Computed values

Formula & Space group & Theory & Remark & Result \\
\hline
C4H4O4 & Pc & r²SCAN+rVV10 shifted to the HSE06 gap & - & RI at 589 nm (vibration direction 32° from a) 1.44; refractive index n for 589 nm light polarised at 41° to the c axis 1.71; refractive index along the b axis at 589 nm 1.98 \\
K4HgBi2 & R-3m & HSE06 & - & computed smallest direct gap 0.99 eV; computed electronic band gap E$_{g}$ with SOC included 0.51 eV; computed spin-orbit-corrected direct band-gap energy 0.51 eV \\
protactinium tetrafluoride (PaF$_{4}$) & P$\bar{4}$2$_{1}$c & r2SCAN & - & mean atomic volume 13.8 Å³ per atom \\
strontium orthosilicate (Sr$_{2}$SiO$_{4}$) & P2$_{1}$/m & r2SCAN & - & ΔE(VB1–VB2) 0.00 eV \\
Ir$_{2}$HfGa & P4/mmm & r2SCAN & - & Ir–Ga nearest-neighbor distance 2.75 Å; Ir–Hf nearest-neighbor distance 2.75 Å \\
Sr$_{3}$CuTa$_{2}$O$_{9}$ & C2/m & r2SCAN & elastically unstable & second-order elastic constant C$_{11}$ 291 GPa; second-order elastic constant C$_{12}$ 95.3 GPa; second-order elastic constant C$_{13}$ 107 GPa; second-order elastic constant C$_{22}$ 249 GPa; second-order elastic constant C$_{23}$ 94.3 GPa; second-order elastic constant C$_{33}$ 284 GPa \\
Mo2Fe6P3 & Pmmn & r2SCAN & - & resistivity × MFP, worst axis 33.3 ×10⁻¹⁶ Ω m²; current spin polarisation P -5 % \\
Zr2TaGe2 & P4/mbm & r2SCAN & - & ratio of absorption cross-section to particle volume for a small sphere suspended in water at wavelengths of 400 to 700 nm 13 μm²/μm³; ratio of absorption cross-section to particle volume for a small sphere suspended in water at wavelengths of 700 to 1350 nm 5.5 μm²/μm³ \\
(C$_{2}$H$_{10}$N$_{2}$)Br$_{2}$ & C2/m & r²SCAN+rVV10 & - & EFG V$_{zz}$ (C) 3.72 ×10²¹ V/m²; asymmetry parameter η of the C EFG tensor 0.39; EFG V$_{zz}$ (N) 2.16 ×10²¹ V/m²; asymmetry parameter η of the N EFG tensor 0.31; N quadrupolar coupling constant C$_{Q}$ (absolute value) 1.07 MHz; highest nuclear quadrupole resonance frequency of nitrogen 0.885 MHz \\
NaY3F10 & Fm-3m & r2SCAN & - & Y 4d orbital occupancy per atom 1.0; mean energy of the filled yttrium 4d states measured from the valence band edge -2.23 eV; F 2p orbital occupancy per atom 5.6; mean energy of the filled fluorine 2p states measured from the valence band edge -1.41 eV \\
Mg$_{5}$In$_{6}$ & P$\bar{1}$ & r2SCAN & - & N(E$_{F}$) 0.38 per eV per atom \\
NaMnRhSe$_{3}$ & Cmcm & r2SCAN & - & mean atomic volume 20.8 Å³ per atom \\
Y$_{3}$Mg$_{2}$Ir$_{2}$PtZn & Amm2 & r2SCAN & - & real part of the relative permittivity at 633 nm -6.8; ε″(633 nm) 19 \\
BaSrZn2 & P4/mmm & r2SCAN & - & colour parameter L* 82; a* coordinate in CIELAB color space 1; b* value 0.00; chroma C* 1 \\
Rb2OsI2Br4 & #69 & r²SCAN+rVV10 & - & Os–Br nearest-neighbor distance 2.46 Å; Os–I nearest-neighbor distance 2.70 Å; Rb–Br nearest-neighbor distance 3.73 Å \\
AgCuHg$_{2}$F$_{8}$ & P$\bar{1}$ & r2SCAN & - & m$_{e}$* at 4° from c 1.7 m_e; effective mass of electrons at an angle of 17° to [1$\bar{1}$0] 3.6 m_e; effective mass of electrons at an angle of 5° to [110] 10 m_e \\
Pu$_{2}$TcIn & P4/mmm & r2SCAN & - & ΔH$_{f}$ -0.23 eV atom⁻¹ \\
CsVOF3 & Pbam & r²SCAN+U & - & B/G 1.87; longitudinal elastic wave velocity (v$_{l}$) 3.72 km s⁻¹; speed of sound (transverse waves) 2.08 km s⁻¹; average elastic wave velocity v$_{m}$ 2.32 km s⁻¹; Debye temperature T$_{D}$ 267 K; κ$_{L}$,min 0.66 W/(m K) \\
NiSiO3 & C2/c & r²SCAN+U & - & second-order elastic constant C$_{44}$ 75.4 GPa; second-order elastic constant C$_{55}$ 76.0 GPa; second-order elastic constant C$_{66}$ 69.5 GPa; second-order elastic constant C$_{15}$ 28.6 GPa; second-order elastic constant C$_{25}$ 0.7 GPa; second-order elastic constant C$_{35}$ -0.7 GPa \\
BaMgAl & I4/mmm & r2SCAN & - & width of the hyperbolic frequency range 0.00 eV; mean interband ε″ (800–2500 nm) 24 \\
Ba3Pd2Bi4 & C2/m & r²SCAN+rVV10 & - & partial DOS of Ba 5d states at E$_{F}$ per eV and Ba atom 0.35; partial DOS of Pd 4d states at E$_{F}$ per eV and Pd atom 0.33; partial DOS of Bi 6s states at E$_{F}$ per eV and Bi atom 0.020; partial DOS of Bi 6p states at E$_{F}$ per eV and Bi atom 0.49 \\
Ga$_{2}$SiSe & I$\bar{4}$2d & r²SCAN shifted to the HSE06 gap & - & computed absorption edge offset above E$_{g}$ 0.15 eV; direct optical absorption onset E$_{onset}$ at 10 μm⁻¹ 2.49 eV; optical absorption coefficient for vertical transitions at a wavelength of 589 nm 2.6 per μm; photovoltaic efficiency limit of a 0.5 μm film from direct optical transitions 22.2 % \\
Sc$_{6}$TcTl$_{2}$ & P$\bar{6}$2m & r2SCAN & - & partial DOS of Sc 3d states at E$_{F}$ per eV and Sc atom 0.91; partial DOS of Tc 4d states at E$_{F}$ per eV and Tc atom 0.35; partial DOS of Tl 6s states at E$_{F}$ per eV and Tl atom 0.014; partial DOS of Tl 6p states at E$_{F}$ per eV and Tl atom 0.38 \\
SrLa$_{7}$Cu$_{4}$Sn$_{4}$O$_{24}$ & Pm & HSE06 & - & computed smallest direct gap 0.50 eV \\